transition-state theory on optB88-vdW//r²SCAN+rVV10 (no better than guessing on published processes) run on bare W(110) versus amorphous Si3N4 with 4.3 NH2 and 4.3 NH per nm², initial uptake of Mo(CO)6 after the inhibitor 3-hexyne (100 Pa; a full layer wherever it stays), precursor at 10 Pa (remark: r2SCAN+rVV10 missed its lab check on sticking probabilities; first steps on ideal surfaces, not a film's selectivity; one patch of a glass that a learned potential made; the limits are for a further step that takes 1 s or no time; the slab has a lower form; this approach missed its lab check on selectivity; uptake on W(110) is rough) finished: lower bound on log10(r_uptake on W(110) / r_uptake on Si3N4) at 350 °C = -17.1, upper limit of log10 of the uptake rate on W(110) over that on Si3N4 at 350 °C = -15.7